We ran DFT (PBE) on aktashite (Hg<sub>3</sub>Cu<sub>6</sub>As<sub>4</sub>S<sub>12</sub>) (ε_[0001] = +1.5%, uniaxial) and found that its mean lateral strain ε<sub>lat</sub> is -0.378 %. When monoclinic In<sub>4</sub>Te<sub>2</sub>SeS [Pm] is calculated with PBE+D3(BJ), the Voigt–Reuss–Hill shear modulus is 12.86 GPa, the E<sub>VRH</sub> is 32.94 GPa and the Poisson's ratio (Hill) is 0.281. When trigonal Pb<sub>3</sub>MgNb<sub>2</sub>O<sub>9</sub> (lead magnesium niobate) [P-3m1] is calculated with SevenNet-l3i5 (machine-learned potential), the lowest optical phonon frequency at Γ (imaginary shown as negative) is -92.79 cm-1. When Na8Li3InPb4 [P-6m2] is calculated with PET-MAD-S 1.6 (machine-learned potential), the volume is 29 Å³ per atom. We ran r2SCAN meta-GGA on CoAgCuPd [P3m1] (+2.4% biaxial strain in the (0001) plane) and found that its N(E) within ~0.4 eV of E<sub>F</sub> is 0.707 states/eV per atom, its degree of spin polarisation around E<sub>F</sub> is -59.56 % and its maximum site-projected spin moment is 2.059 Bohr magnetons. We ran r2SCAN meta-GGA on tetragonal Ge<sub>2</sub>C [I4/mmm] and found that its Fermi-surface average of v<sub>F</sub> is 9.275 10⁵ m/s. We ran r2SCAN meta-GGA on a freestanding sheet of MoSeTe (remark: doubtful) and found that its ionization potential (IP) is 5.7 eV. When orthorhombic TaTiGe<sub>2</sub>Si<sub>2</sub> [F222] is calculated with PW91, the N(E) within ~0.2 eV of E<sub>F</sub> is 0.307 states/eV per atom. We ran DFT (PBEsol) on orthorhombic NbTiO<sub>4</sub> [Cmmm] (ε_[100] = -2.25%, uniaxial) and found that its N(E) within ~0.2 eV of E<sub>F</sub> is 0.583 states/eV per atom, its ΔE vs. the undeformed cell is 8.308 meV/atom and its stress along the uniaxial loading direction (positive for tension) is -10.76 GPa. When orthorhombic Sn<sub>8</sub>AuNi [C222] is calculated with SevenNet-0 (machine-learned potential), the heat of formation is -0.1 eV atom⁻¹. We ran r2SCAN meta-GGA on a freestanding sheet of W<sub>2</sub>S<sub>3</sub>Se and found that its heat of formation is -0.8 eV atom⁻¹. When rhombohedral GaInZn<sub>3</sub>O<sub>6</sub> [R3m] (under biaxial strain of +1.2% in the (0001) plane) is calculated with DFT (PBEsol), the a-axis length is 3.333 Å, the c-axis lattice parameter is 41.01 Å, the density is 6.018 g/cm^3, the mean nearest-neighbor separation is 1.977 Å, the min. In–1NN distance is 2.197 Å and the maximum first-shell bond length around indium is 2.203 Å.